First-principles data

* tetragonal rutile SnO₂, +2.4% uniaxial strain along [001]: rigid-ion Morse (force field) strain energy 7.238 meV/atom, axial stress under uniaxial loading (tensile positive) 8.007 GPa
* alpha-cristobalite SiO₂, -1% biaxial strain in the (110) plane: DFT (PBEsol) strain energy 0.369 meV/atom, mean in-plane stress (negative in compression) -0.409 GPa
* rock-salt TiN, +1.2% shear strain between [001] and [110]: MEAM (force field) strain energy 0.712 meV/atom, shear component of the stress tensor 1.981 GPa
* Ag2Cu2TiTe4 (I-42m), +1.5% biaxial strain in the (001) plane, other dimensions held: r2SCAN+rVV10 strain energy 3.793 meV/atom, mean in-plane stress (negative in compression) 1.498 GPa